DFT results

We ran r²SCAN on an In atom (bonded to 6 O; 3.66 Å from the defect) at interstitial H (charge -1; as H on metal; nearest metals In at 1.8 Å, In at 2.1 Å, Zn at 2.3 Å, In at 3.2 Å and In at 3.3 Å) in amorphous mixed oxide of indium, gallium and zinc in the atomic proportions 5:1:3 (remark: such values missed their lab check, which had only other elements; a learned potential made the glass; usually not the lowest form at this charge; includes a lasting rearrangement of the glass; the sign means little, as η is near 1) and found that its indium-115 quadrupolar coupling C_Q is 181 MHz and its quadrupolar asymmetry parameter ηQ is 0.94.
We ran LC-ωPBE-D3(BJ)/SMD//B3LYP-D4 on Ga–Sb bond cleavage in Ga(OH)2(H2O)-SbH2 (a cluster model of GaSb) by HBr in aqueous solution (reactants plus 3 explicit H2O, preformed etchant complex conc. 1 M, direct non-adduct route) (remark: this method missed its lab check; includes the metal's uptake of water; the metal may hold too few waters) and found that its complexation free energy at 25 °C (reactant complex minus separated reactants) is -29.4 kJ mol⁻¹, its Gibbs free energy change from the isolated reactants to the first transition state, which involves hydrogen transfer, at 25 °C is 47.7 kJ mol⁻¹, its free-energy change at 25 °C from the separated reactants to the intermediate with the bond unbroken and no new group besides water on the metal is 11.0 kJ mol⁻¹, its Gibbs energy of the second transition state relative to the separated reactants (Ga-Br forms and Ga-Sb breaks, 25 °C) is 30.9 kJ/mol and its ΔG of the product complex vs. separated reactants (25 °C) is -22.5 kJ mol⁻¹.
When BH2OC(CH3)(CHC(CH3)(O))(ads) on Ru(0001) is calculated with r2SCAN+rVV10//rev-vdW-DF2 (remark: the same calculation in rev-vdW-DF2 missed its lab check), the surface binding energy of the adsorbate, Eb (negative if bound) is -3.29 eV and the formation energy referenced to gas-phase BH3, H2O, CH4 and H2 is 0.96 eV.
When IrSi (iridium monosilicide) [Pnma] (off-stoichiometric, +0.2 at.% Ir) is calculated with r2SCAN + transition-state theory with r2SCAN vibrations (remark: this method missed its lab check on diffusion in compounds; the perfect crystal would probably distort at 0 K; a lower path may exist; the crystal distorts easily, so it may depend on the cell; may not be converged with the cell's size), the diffusion activation energy Q of Si in the c direction at 300 °C (net atomic transport, not tracer) is 2.08 eV, the log₁₀(Dc / cm² s⁻¹) for net Si transport at 100 °C (non-tracer) is -33.3, the log₁₀(Dc / cm² s⁻¹) for net Si transport at 300 °C (non-tracer) is -23.5, the log₁₀(Dc / cm² s⁻¹) for net Si transport at 400 °C (non-tracer) is -20.8, the frequency factor D0 for net transport of silicon along c, as distinct from tracer diffusion is 6e-06 cm²/s and the Va of D_Si parallel to the c-axis (net-transport diffusivity, not tracer) is 0.75 atomic volumes.
When a single molybdenum adatom on molybdenum (110) with chromium on a quarter of the top-layer lattice sites is calculated with GGA-PBEsol (remark: the added element's arrangement is assumed), the adatom–Mo bond length (shortest) at the lowest-barrier diffusion transition state is 2.30 Å, the hTS of the easiest hop (zero at the clean surface's outermost atom) is 1.80 Å, the Bader charge in the transition state (TS) of the easiest hop is -0.06 e and the Hirshfeld spin moment (absolute value) of the diffusing adatom at the top of the lowest hopping barrier is 0.01 μ_B.
We ran harmonic transition-state theory on optB88-vdW//rev-vdW-DF2 on the cleavage of adsorbed SiH2Br into adsorbed SiHBr and one H adatom on the Si-terminated (021) face of TiSi2 in the C49 structure (lattice constants ordered a < c < b) (remark: the same calculation in rev-vdW-DF2 missed its lab check on barriers; the barrier may be too low, as DFT didn't follow the whole path) and found that its log10 k_fwd (s⁻¹) at 200 °C is 8.1, its log10 k_fwd (s⁻¹) at 300 °C is 9.0, its log10 k_fwd (s⁻¹) at 400 °C is 9.6 and its log10 of the reverse rate constant in s⁻¹ at 300 °C, per site at unit coverages is 7.4.
We ran r2SCAN+rVV10 on a 5-atom W cluster on bare TaC(100) (lowest heaped or upright form) (remark: the program warned about an electronic state) and found that its min. d(W–W), intracluster is 2.53 Å, its shortest bond length to surface C is 2.03 Å, its Σq_Bader over the cluster atoms is 0.72 e, its cluster-projected net spin moment, Hirshfeld scheme is 0.0 μ_B and its cluster–substrate binding energy excluding the relaxation of the detached cluster (positive = bound) is 14.81 eV.
When a free-standing ZrO2 slab (parent phase: monoclinic P21/c, orientation: (-111), cation layers: 2) (4 H2O adsorbed on each surface per 44 Å² cell) is calculated with one-shot HSE06 on r2SCAN+rVV10 orbitals and geometries (remark: not checked against measurements; some molecules are loosely bound and turn easily; sensitive to the arrangement of H; the k-mesh can miss a band edge), the electron affinity from the bulk CBM, averaged over both surfaces is 0.95 eV.
When Ta-doped β-Ga2O3 (C2/m, 8.33% of Ga sites substituted, 3.2×10²¹ cm⁻³) (ordered array of neutral impurities, 6 nearest-neighbor O, pure host's r2SCAN lattice, spin-orbit coupling neglected) is calculated with TASK on r2SCAN geometries (remark: not checked against measurements; dopant states pin the Fermi level, so the carrier count is an estimate), the dopant-induced VB edge shift (host-core reference) is -0.128 eV, the Bloch spectral weight of the VB edge is 96 %, the Ta contribution to the valence band maximum is 0.2 %, the valence band edge spin splitting (minority minus majority) is 0.002 eV, the change in CBM energy due to doping, with the host atom cores as reference is 0.010 eV and the fraction of spectral weight preserved at the conduction band edge is 60 %.
We ran r2SCAN + spin-orbit coupling + Boltzmann transport with a constant relaxation time on Au2Ca [Imma] (r2SCAN-optimized geometry with lattice parameters a < b < c) (remark: the same calculation in r2SCAN missed its lab check on Hall coefficients for a constant mean free path) and found that its normal Hall coefficient at 295 K (low field along a, negative for n-type conduction) is -4.17 ×10⁻¹⁰ m³/C, its ordinary Hall effect (OHE) coefficient in a weak b-axis magnetic field at 295 K (negative for electrons) is -1.23 ×10⁻¹⁰ m³/C, its ordinary Hall coefficient R0 in the low-field limit (T = 295 K, H ∥ c, negative for electrons) is -2.18 ×10⁻¹⁰ m³/C and its orientationally averaged weak-field ordinary Hall coefficient at 295 K is -2.53 ×10⁻¹⁰ m³/C.
We ran RPBE//rev-vdW-DF2 on Al(C2H5)I2(ads) → AlI2(ads) + C2H5(ads) on Al3Ta(110) with Al termination (remark: this method puts whole depositions too far uphill) and found that its ΔEr (each adsorbed species calculated separately) is 0.27 eV.
When one Mo atom on free-standing monolayer 1H-MoS2 with a vacancy of one Mo and three of its S neighbours (cut from the upper face) is calculated with RPBE on r2SCAN+rVV10 geometries (remark: the same calculation in r2SCAN+rVV10 missed its lab check; a lower path may be missing), the energy of the transition state for crossing the sheet, with the free atom as zero is -4.97 eV and the transition-state energy of through-layer migration, adatom on the pristine layer as reference is -4.15 eV.
We ran r2SCAN+rVV10 on an inhibitor layer of ethanethiol (bound by EtSH + NH2* → C2H5S* + NH3) on a-Si3N4 with 4.3 NH2/nm² and 4.3 NH/nm² (surface cell area 1.16 nm²) (remark: this method missed its lab check on layers' densities and losses; one patch of a glass that a learned potential made; the slab has a lower form; this layer may not form) and found that its saturation density of molecules, until sites are exhausted or further molecules bind over 0.6 eV more weakly than the first is 3.4 molecules per nm².
We ran GGA-PBEsol on wurtzite Al0.75Sc0.25N with La on 8.33% of the cation sites (stress-free, one quasi-random Al32Sc12La4N48 cell) (remark: the same calculation in r2SCAN+rVV10 missed its lab check) and found that its optical dielectric constant normal to the c-axis is 5.78 and its εzz^∞ (z ∥ c) is 5.96.
We ran r2SCAN-D4//ωB97X-D3(BJ) on the gas-phase reaction Hf(CH3O)3Cp + Si(OH)2(OSiH3)2 → Hf(OSi(OH)(OSiH3)2)(CH3O)2Cp + CH3OH (second reactant: a molecular model of a geminal silanol; surface modeled: silica) (remark: not checked against measurements) and found that its reaction enthalpy ΔHr (298 K) is -32.5 kJ mol⁻¹.
We ran r2SCAN-D4//ωB97X-D3(BJ) on the gas-phase dissociative ionization e⁻ + GeMe(OMe)2 → GeMe(OMe) + OCH3⁺ (rearranged) + 2 e⁻ (remark: not checked against measurements) and found that its thermodynamic threshold (T = 0 K) is 9.58 eV.
We ran r2SCAN+rVV10 on rescaled rev-vdW-DF2 geometries on substitutional Ru at the Si site 1.4 Å below the Si-terminated (011) surface of MnP-type RhSi (lattice constants ordered b < a < c) (remark: the same calculation in rev-vdW-DF2 missed its lab check on pure metals) and found that its energy to replace one silicon atom with ruthenium using the elemental solids as reservoirs is 3.65 eV and its segregation energy E_seg with respect to the same type of site at a depth of 4.2 Å (negative if this site is favoured) is -0.51 eV.
When an O atom (bonded to 2 Si at 1.62 to 1.64 Å with an angle of 148°; 4.3 Å from the defect's centre; 1.0 Å into the amorphous SiO2 from the interface) at interstitial H (charge +1; 2.6 Å into the Si from the interface) in a stack of SiO2 on (111) silicon is calculated with r2SCAN ΔSCF on HSE06 geometries (remark: atoms' shifts narrowly missed their lab check; one small model of the interface), the O 1s binding energy shift with respect to the same atom without the defect is 0.34 eV.
We ran r²SCAN on diffusion of the O_N-V_N complex in wurtzite aluminum nitride (path: the lowest for long-range travel within one plane, charge +2) (remark: the pair may not be bound; a doubtful electronic state; not checked against measurements) and found that its diffusion barrier is 4.42 eV.
When the gas-phase dissociative electron attachment e⁻ + GeCl2(NH2)2 → GeCl(NH2)2⁻ + Cl is calculated with ωB97M-V//ωB97X-D3(BJ) (remark: not checked against measurements), the thermodynamic threshold (T = 0 K) is 1.62 eV.
When an O atom (bonded to 1 In and 2 Ga; 3.08 Å from the defect) at an O vacancy (charge 0; the missing O was bonded to 2 In and 2 Zn; nearest metals In at 1.3 Å, In at 1.8 Å, Zn at 2.3 Å, Zn at 2.7 Å and Ga at 3.5 Å) in amorphous mixed oxide of indium, gallium and zinc in the atomic proportions 2:1:1 is calculated with LAK on r2SCAN geometries (remark: such values missed their lab check; a learned potential made the glass; includes a lasting rearrangement of the glass), the C_Q(¹⁷O) is 4.27 MHz.
When the gas-phase protolysis ScCp3 + HI → ScCp2I + CpH is calculated with transition-state theory with Eckart tunneling on PW6B95-D3(BJ)//ωB97X-D3(BJ) (remark: the same calculation in ωB97M-V missed its lab check on rates), the log₁₀ of the second-order rate constant (cm³ molecule⁻¹ s⁻¹) in the infinite-pressure limit at 100 °C is -14.6, the log₁₀ of the second-order rate constant (cm³ molecule⁻¹ s⁻¹) in the infinite-pressure limit at 200 °C is -14.4, the log₁₀ of the second-order rate constant (cm³ molecule⁻¹ s⁻¹) in the infinite-pressure limit at 300 °C is -14.1 and the log₁₀ of the second-order rate constant (cm³ molecule⁻¹ s⁻¹) in the infinite-pressure limit at 400 °C is -14.0.
When CH3CH(CH3)NH on Ni/Si-terminated NiSi(111) is calculated with r2SCAN+rVV10//rev-vdW-DF2 (remark: the same calculation in rev-vdW-DF2 missed its lab check), the ΔEf (vs. CH4(g), NH3(g), H2(g)) is 0.86 eV.
When the first-order saddle point on the gas-phase ligand-exchange pathway from Rh(CH2CHCH2)(CO)2 + BH3 to RhH(CO)2 + BH2CH2CHCH2 (reaction step 1 of 2 on the singlet potential energy surface) is calculated with ωB97X-D3(BJ), the r(Rh–C) of the scissile bond is 2.14 Å, the Rh–C Mayer BO (bond cleaved in the reaction) is 1.78, the r(B–H) of the scissile bond is 1.23 Å, the B–H Mayer BO (bond cleaved in the reaction) is 0.83, the r_Rh–H (bond formed during the reaction) is 2.05 Å and the Mayer bond order for the rhodium–hydrogen bond established in the course of the reaction is 0.14.